DFT results

compound	space group	functional	G-modulus [GPa]	tensile modulus [GPa]	Poisson's coefficient ν	ρ [g/cm^3]	bulk modulus [GPa]	universal elastic anisotropy index
Y3Pt2ZnIn3	P-62m	r2SCAN meta-GGA	44.6	116	0.30	9.07	95.5	1.2
Mn₃C₂	R3̄c, #167	r2SCAN meta-GGA	109	283	0.30	6.57	241	0.18
MgPd₂Pt₄	C2/m, #12	r2SCAN meta-GGA	69.8	188	0.35	15.9	205	0.84
Y₂AgAu₂	P4/mbm, #127	r2SCAN meta-GGA	24.8	68.0	0.37	9.86	88.0	0.39
MgHf3N	Cmcm	r2SCAN meta-GGA	78.3	194	0.24	10.7	121	0.16
Ba₂NdBiO₆	C2/m, #12	r2SCAN meta-GGA	50.1	132	0.32	7.19	120	0.64
Bi₃Mn₂Sb₃O₁₄	R3̄m, #166	r2SCAN+U	80.7	208	0.29	7.68	167	0.06
Zr₂Pd₄Pt₃	C2/m, #12	r2SCAN meta-GGA	72.4	194	0.34	13.6	200	0.69
HgCd₂S₃	Cmc2₁, #36	r2SCAN+rVV10	14.9	41.5	0.39	5.72	62.4	0.23
SrNiAl₃	Pnma, #62	r2SCAN meta-GGA	46.3	114	0.23	3.97	70.3	0.22
Sr₂SiN₂	Cmce, #64	r2SCAN meta-GGA	30.4	79.7	0.31	4.22	68.8	2.9
YZrSb2	R-3m	r2SCAN+rVV10	44.1	112	0.27	6.55	81.8	2.2
TbCu₄In	F4̄3m, #216	r2SCAN meta-GGA	57.2	147	0.29	9.48	116	0.15
Ti2CoSi2	C2/m	r2SCAN meta-GGA	99.7	249	0.25	5.08	167	0.28
Zr6RhSn2	P-62m	r2SCAN meta-GGA	54.8	142	0.30	7.47	117	0.42
Ni₄GeSi₃	P2₁/m, #11	r2SCAN meta-GGA	84.4	218	0.29	6.64	171	1.7